Simulation summary

We ran DFT (r2SCAN) on Sc$_{2}$NiIr in Fm$\bar{3}$m and found that its DOS at E$_{F}$ with SOC is 0.58 per eV per atom and its cohesive energy with SOC is 5.56 eV/atom. We ran DFT (r2SCAN) on IrPtZn6 in Pmm2 and found that its DOS at E$_{F}$ with SOC is 0.29 per eV per atom and its cohesive energy with SOC is 2.88 eV/atom. We ran DFT (r2SCAN) on NbNi$_{3}$Au$_{2}$ in Cmmm and found that its DOS at E$_{F}$ with SOC is 0.57 per eV per atom. We ran DFT (r2SCAN) on Sr$_{2}$Rh$_{3}$IrGa$_{4}$ in P$\bar{4}$m2 and found that its DOS at E$_{F}$ with SOC is 0.38 per eV per atom. When Sc$_{3}$Ni$_{8}$Sb in R3m is calculated with DFT (r2SCAN), the DOS at E$_{F}$ with SOC is 0.77 per eV per atom. When La$_{12}$Co$_{5}$Ir in C2/m is calculated with r2SCAN+rVV10, the DOS at E$_{F}$ with SOC is 1.01 per eV per atom and the cohesive energy with SOC is 4.53 eV/atom. We ran DFT (r2SCAN) on MgPd14Au in Amm2 and found that its DOS at E$_{F}$ with SOC is 1.17 per eV per atom. We ran DFT (r2SCAN) on RhPdCuSb in F$\bar{4}$3m and found that its DOS at E$_{F}$ with SOC is 0.56 per eV per atom. When CaCuAu$_{11}$ in C2/m is calculated with DFT (r2SCAN), the DOS at E$_{F}$ with SOC is 0.27 per eV per atom. We ran DFT (r2SCAN) on Co$_{4}$Ni$_{15}$Ir in P4/mmm and found that its DOS at E$_{F}$ with SOC is 1.05 per eV per atom and its cohesive energy with SOC is 4.65 eV/atom. When SrRh$_{6}$Sn$_{6}$ in Immm is calculated with DFT (r2SCAN), the DOS at E$_{F}$ with SOC is 0.31 per eV per atom. We ran r2SCAN+rVV10 on K$_{2}$Cu$_{5}$Te$_{5}$ in Cmcm and found that its DOS at E$_{F}$ with SOC is 0.20 per eV per atom. When ScHf$_{4}$Se$_{8}$ in R$\bar{3}$m is calculated with DFT (r2SCAN), the DOS at E$_{F}$ with SOC is 0.35 per eV per atom. When La$_{2}$Rh$_{4}$PtB$_{4}$ in Fmmm is calculated with DFT (r2SCAN), the DOS at E$_{F}$ with SOC is 0.41 per eV per atom and the cohesive energy with SOC is 6.07 eV/atom. When PtAu$_{6}$Zn$_{10}$ in P$\bar{3}$1m is calculated with DFT (r2SCAN), the DOS at E$_{F}$ with SOC is 0.24 per eV per atom. We ran DFT (r2SCAN) on WCoRuIr in Pmmm and found that its DOS at E$_{F}$ with SOC is 0.49 per eV per atom and its cohesive energy with SOC is 6.27 eV/atom. When Ba$_{3}$Pt$_{2}$Cu in Pnma is calculated with DFT (r2SCAN), the DOS at E$_{F}$ with SOC is 0.57 per eV per atom. When V$_{2}$Au$_{3}$Sb$_{4}$ in P6$_{3}$/mmc is calculated with DFT (r2SCAN), the DOS at E$_{F}$ with SOC is 0.38 per eV per atom. We ran DFT (r2SCAN) on Nb5W2Mo5 in C2/m and found that its DOS at E$_{F}$ with SOC is 0.51 per eV per atom. We ran DFT (r2SCAN) on ScHf$_{2}$Co in Pnma and found that its DOS at E$_{F}$ with SOC is 0.90 per eV per atom and its cohesive energy with SOC is 5.30 eV/atom. We ran DFT (r2SCAN) on Sc$_{5}$PTe$_{4}$ in R$\bar{3}$m and found that its DOS at E$_{F}$ with SOC is 0.62 per eV per atom. When PaNi2H6 in P6/mmm is calculated with DFT (r2SCAN), the DOS at E$_{F}$ with SOC is 0.27 per eV per atom. When ThCuSi in P$\bar{6}$m2 is calculated with DFT (r2SCAN), the DOS at E$_{F}$ with SOC is 0.65 per eV per atom. When MnAgAu$_{2}$ in P4/mmm is calculated with DFT (r2SCAN), the DOS at E$_{F}$ with SOC is 0.31 per eV per atom.